Calculated properties

With MACE-MPA-0 (machine-learned potential), we obtain for a Fe-for-Co substitution (site 2 of 4) in Zr₃Co₈In intermetallic in No. 156 (1 in every 24 substituted) a substitutional energy of 0.00 eV. With HISS, we obtain for BaIrSO in No. 11 a calculated energy band gap of 0.00 eV.